Computed values

## Co₂Rh₂IrPt₂ (No. 12)
r2SCAN results
free-carrier plasma frequency: 3.96 eV
root mean square (RMS) electron velocity on the Fermi surface: 2.75 ×10⁵ m/s
ρ·λ: 10.0 ×10⁻¹⁶ Ω m²
smallest intraband plasma frequency: 3.67 eV
highest plasma frequency ω_p in any direction: 4.20 eV
ρ × λ (best axis): 9.18 ×10⁻¹⁶ Ω m²

## HfNiPdAl (No. 186)
r2SCAN results
free-carrier plasma frequency: 4.49 eV
root mean square (RMS) electron velocity on the Fermi surface: 4.46 ×10⁵ m/s
ρ·λ: 11.9 ×10⁻¹⁶ Ω m²
smallest intraband plasma frequency: 3.66 eV
highest plasma frequency ω_p in any direction: 4.86 eV
ρ × λ (best axis): 10.2 ×10⁻¹⁶ Ω m²

## Mg₆GaSn (No. 123)
r2SCAN results
free-carrier plasma frequency: 6.99 eV
root mean square (RMS) electron velocity on the Fermi surface: 10.7 ×10⁵ m/s
ρ·λ: 11.1 ×10⁻¹⁶ Ω m²
smallest intraband plasma frequency: 6.85 eV
highest plasma frequency ω_p in any direction: 7.06 eV
ρ × λ (best axis): 11.0 ×10⁻¹⁶ Ω m²

## C40 VSi₂ (No. 181)
r2SCAN results
free-carrier plasma frequency: 2.79 eV
root mean square (RMS) electron velocity on the Fermi surface: 2.64 ×10⁵ m/s
ρ·λ: 20.1 ×10⁻¹⁶ Ω m²
smallest intraband plasma frequency: 2.32 eV
highest plasma frequency ω_p in any direction: 3.54 eV
ρ × λ (best axis): 17.0 ×10⁻¹⁶ Ω m²
experiment: plasma energy = 2.75 eV (optical)

## Ba2Pd4SnAs3 (P-4m2)
r2SCAN results
free-carrier plasma frequency: 3.94 eV
root mean square (RMS) electron velocity on the Fermi surface: 4.94 ×10⁵ m/s
ρ·λ: 16.3 ×10⁻¹⁶ Ω m²
smallest intraband plasma frequency: 2.42 eV
highest plasma frequency ω_p in any direction: 4.51 eV
ρ × λ (best axis): 12.8 ×10⁻¹⁶ Ω m²

## LaNi₃ (No. 166)
r2SCAN results
free-carrier plasma frequency: 4.38 eV
root mean square (RMS) electron velocity on the Fermi surface: 3.72 ×10⁵ m/s
ρ·λ: 10.6 ×10⁻¹⁶ Ω m²
smallest intraband plasma frequency: 2.69 eV
highest plasma frequency ω_p in any direction: 5.01 eV
ρ × λ (best axis): 8.14 ×10⁻¹⁶ Ω m²

## Sr₂CaRh₄Sb₃ (No. 115)
r2SCAN results
free-carrier plasma frequency: 2.64 eV
root mean square (RMS) electron velocity on the Fermi surface: 2.96 ×10⁵ m/s
ρ·λ: 24.6 ×10⁻¹⁶ Ω m²
smallest intraband plasma frequency: 2.46 eV
highest plasma frequency ω_p in any direction: 2.73 eV
ρ × λ (best axis): 23.3 ×10⁻¹⁶ Ω m²

## BaAg₃Au₂ (No. 191)
r2SCAN results
free-carrier plasma frequency: 5.52 eV
root mean square (RMS) electron velocity on the Fermi surface: 6.84 ×10⁵ m/s
ρ·λ: 14.2 ×10⁻¹⁶ Ω m²
smallest intraband plasma frequency: 4.00 eV
highest plasma frequency ω_p in any direction: 7.72 eV
ρ × λ (best axis): 8.55 ×10⁻¹⁶ Ω m²

## Y₁₂Ni₆Pt (No. 204)
r2SCAN results
free-carrier plasma frequency: 1.33 eV
root mean square (RMS) electron velocity on the Fermi surface: 1.30 ×10⁵ m/s
ρ·λ: 40.7 ×10⁻¹⁶ Ω m²
transport spin polarisation: -19 %

## Y₈CuAg₂ (No. 12)
r2SCAN results
free-carrier plasma frequency: 1.89 eV
root mean square (RMS) electron velocity on the Fermi surface: 2.02 ×10⁵ m/s
ρ·λ: 29.3 ×10⁻¹⁶ Ω m²
smallest intraband plasma frequency: 1.71 eV
highest plasma frequency ω_p in any direction: 2.15 eV
ρ × λ (best axis): 24.1 ×10⁻¹⁶ Ω m²

## Ba₂BiRhO₆ (No. 225)
r2SCAN results
free-carrier plasma frequency: 1.60 eV
root mean square (RMS) electron velocity on the Fermi surface: 1.73 ×10⁵ m/s
ρ·λ: 44.8 ×10⁻¹⁶ Ω m²
transport spin polarisation: -4 %

## SbTeSe₄ (No. 10)
r2SCAN+rVV10 results
free-carrier plasma frequency: 2.62 eV
root mean square (RMS) electron velocity on the Fermi surface: 4.34 ×10⁵ m/s
ρ·λ: 32.4 ×10⁻¹⁶ Ω m²
smallest intraband plasma frequency: 2.45 eV
highest plasma frequency ω_p in any direction: 2.79 eV
ρ × λ (best axis): 28.6 ×10⁻¹⁶ Ω m²

## ZrRhGa (P-62m)
r2SCAN results
free-carrier plasma frequency: 3.17 eV
root mean square (RMS) electron velocity on the Fermi surface: 3.35 ×10⁵ m/s
ρ·λ: 18.4 ×10⁻¹⁶ Ω m²
smallest intraband plasma frequency: 2.37 eV
highest plasma frequency ω_p in any direction: 4.34 eV
ρ × λ (best axis): 11.2 ×10⁻¹⁶ Ω m²

## La11Rh4Ga9 (Cmmm)
r2SCAN results
free-carrier plasma frequency: 2.66 eV
root mean square (RMS) electron velocity on the Fermi surface: 3.11 ×10⁵ m/s
ρ·λ: 23.3 ×10⁻¹⁶ Ω m²
smallest intraband plasma frequency: 1.74 eV
highest plasma frequency ω_p in any direction: 3.72 eV
ρ × λ (best axis): 12.9 ×10⁻¹⁶ Ω m²

## Sc₃SiC₃ (No. 63)
r2SCAN results
free-carrier plasma frequency: 2.53 eV
root mean square (RMS) electron velocity on the Fermi surface: 3.61 ×10⁵ m/s
ρ·λ: 28.1 ×10⁻¹⁶ Ω m²
smallest intraband plasma frequency: 1.52 eV
highest plasma frequency ω_p in any direction: 3.72 eV
ρ × λ (best axis): 13.2 ×10⁻¹⁶ Ω m²

## YScSbTe (R3m)
r2SCAN+rVV10 results
free-carrier plasma frequency: 2.51 eV
root mean square (RMS) electron velocity on the Fermi surface: 3.59 ×10⁵ m/s
ρ·λ: 29.9 ×10⁻¹⁶ Ω m²
smallest intraband plasma frequency: 1.73 eV
highest plasma frequency ω_p in any direction: 2.82 eV
ρ × λ (best axis): 24.1 ×10⁻¹⁶ Ω m²

## Pd8Au2Te (C2/m)
r2SCAN results
free-carrier plasma frequency: 3.98 eV
root mean square (RMS) electron velocity on the Fermi surface: 4.39 ×10⁵ m/s
ρ·λ: 14.8 ×10⁻¹⁶ Ω m²
smallest intraband plasma frequency: 3.64 eV
highest plasma frequency ω_p in any direction: 4.35 eV
ρ × λ (best axis): 13.3 ×10⁻¹⁶ Ω m²

## Y₂Hf₄In₃N₃ (No. 15)
r2SCAN results
free-carrier plasma frequency: 2.95 eV
root mean square (RMS) electron velocity on the Fermi surface: 4.31 ×10⁵ m/s
ρ·λ: 26.4 ×10⁻¹⁶ Ω m²
smallest intraband plasma frequency: 1.55 eV
highest plasma frequency ω_p in any direction: 3.61 eV
ρ × λ (best axis): 18.4 ×10⁻¹⁶ Ω m²

## Sc₄NiRh₃ (No. 123)
r2SCAN results
free-carrier plasma frequency: 4.41 eV
root mean square (RMS) electron velocity on the Fermi surface: 5.06 ×10⁵ m/s
ρ·λ: 14.0 ×10⁻¹⁶ Ω m²
smallest intraband plasma frequency: 3.74 eV
highest plasma frequency ω_p in any direction: 5.51 eV
ρ × λ (best axis): 9.73 ×10⁻¹⁶ Ω m²

## Cu2Au8Al3 (Cmmm)
r2SCAN results
free-carrier plasma frequency: 6.40 eV
root mean square (RMS) electron velocity on the Fermi surface: 9.31 ×10⁵ m/s
ρ·λ: 11.8 ×10⁻¹⁶ Ω m²
smallest intraband plasma frequency: 5.13 eV
highest plasma frequency ω_p in any direction: 7.43 eV
ρ × λ (best axis): 9.29 ×10⁻¹⁶ Ω m²

## K2Mg5In3 (I4/mmm)
r2SCAN results
free-carrier plasma frequency: 4.01 eV
root mean square (RMS) electron velocity on the Fermi surface: 7.77 ×10⁵ m/s
ρ·λ: 24.3 ×10⁻¹⁶ Ω m²
smallest intraband plasma frequency: 0.97 eV
highest plasma frequency ω_p in any direction: 4.87 eV
ρ × λ (best axis): 16.6 ×10⁻¹⁶ Ω m²

## IrPd₄Pt₄ (No. 139)
r2SCAN results
free-carrier plasma frequency: 5.94 eV
root mean square (RMS) electron velocity on the Fermi surface: 3.82 ×10⁵ m/s
ρ·λ: 6.43 ×10⁻¹⁶ Ω m²
smallest intraband plasma frequency: 5.83 eV
highest plasma frequency ω_p in any direction: 6.16 eV
ρ × λ (best axis): 6.06 ×10⁻¹⁶ Ω m²

## FeCo2Pt3 (Cmmm)
r2SCAN results
free-carrier plasma frequency: 5.71 eV
root mean square (RMS) electron velocity on the Fermi surface: 5.57 ×10⁵ m/s
ρ·λ: 12.0 ×10⁻¹⁶ Ω m²
smallest intraband plasma frequency: 5.43 eV
highest plasma frequency ω_p in any direction: 5.96 eV
ρ × λ (best axis): 10.5 ×10⁻¹⁶ Ω m²

## VMnB₄ (No. 191)
r2SCAN results
free-carrier plasma frequency: 4.32 eV
root mean square (RMS) electron velocity on the Fermi surface: 4.27 ×10⁵ m/s
ρ·λ: 12.0 ×10⁻¹⁶ Ω m²
smallest intraband plasma frequency: 4.29 eV
highest plasma frequency ω_p in any direction: 4.33 eV
ρ × λ (best axis): 11.9 ×10⁻¹⁶ Ω m²

## TaNbVW (No. 47)
r2SCAN results
free-carrier plasma frequency: 4.23 eV
root mean square (RMS) electron velocity on the Fermi surface: 3.99 ×10⁵ m/s
ρ·λ: 12.8 ×10⁻¹⁶ Ω m²
smallest intraband plasma frequency: 3.96 eV
highest plasma frequency ω_p in any direction: 4.37 eV
ρ × λ (best axis): 12.3 ×10⁻¹⁶ Ω m²

## CuV₂Se₄ (No. 227)
r2SCAN results
free-carrier plasma frequency: 1.44 eV
root mean square (RMS) electron velocity on the Fermi surface: 1.70 ×10⁵ m/s
ρ·λ: 49.0 ×10⁻¹⁶ Ω m²
transport spin polarisation: -10 %

## Mg6Pt5Zn (P2/m)
r2SCAN results
free-carrier plasma frequency: 5.78 eV
root mean square (RMS) electron velocity on the Fermi surface: 8.53 ×10⁵ m/s
ρ·λ: 13.9 ×10⁻¹⁶ Ω m²
smallest intraband plasma frequency: 4.29 eV
highest plasma frequency ω_p in any direction: 7.28 eV
ρ × λ (best axis): 9.46 ×10⁻¹⁶ Ω m²

## ScPd₂In₂ (No. 166)
r2SCAN results
free-carrier plasma frequency: 4.38 eV
root mean square (RMS) electron velocity on the Fermi surface: 6.56 ×10⁵ m/s
ρ·λ: 17.7 ×10⁻¹⁶ Ω m²
smallest intraband plasma frequency: 3.78 eV
highest plasma frequency ω_p in any direction: 4.65 eV
ρ × λ (best axis): 15.8 ×10⁻¹⁶ Ω m²

## BaMgPt₂Sn (No. 119)
r2SCAN results
free-carrier plasma frequency: 4.74 eV
root mean square (RMS) electron velocity on the Fermi surface: 6.37 ×10⁵ m/s
ρ·λ: 14.3 ×10⁻¹⁶ Ω m²
smallest intraband plasma frequency: 3.88 eV
highest plasma frequency ω_p in any direction: 5.11 eV
ρ × λ (best axis): 11.9 ×10⁻¹⁶ Ω m²

## Ta₅Si₃B (No. 193)
r2SCAN results
free-carrier plasma frequency: 3.68 eV
root mean square (RMS) electron velocity on the Fermi surface: 4.46 ×10⁵ m/s
ρ·λ: 17.2 ×10⁻¹⁶ Ω m²
smallest intraband plasma frequency: 3.49 eV
highest plasma frequency ω_p in any direction: 4.02 eV
ρ × λ (best axis): 14.8 ×10⁻¹⁶ Ω m²

## Y₄Rh₅In (No. 123)
r2SCAN results
free-carrier plasma frequency: 3.43 eV
root mean square (RMS) electron velocity on the Fermi surface: 4.74 ×10⁵ m/s
ρ·λ: 22.2 ×10⁻¹⁶ Ω m²
smallest intraband plasma frequency: 3.38 eV
highest plasma frequency ω_p in any direction: 3.53 eV
ρ × λ (best axis): 21.1 ×10⁻¹⁶ Ω m²

## Ba2Zn3In4Al (P-4m2)
r2SCAN results
free-carrier plasma frequency: 4.68 eV
root mean square (RMS) electron velocity on the Fermi surface: 7.78 ×10⁵ m/s
ρ·λ: 18.3 ×10⁻¹⁶ Ω m²
smallest intraband plasma frequency: 3.33 eV
highest plasma frequency ω_p in any direction: 5.22 eV
ρ × λ (best axis): 14.6 ×10⁻¹⁶ Ω m²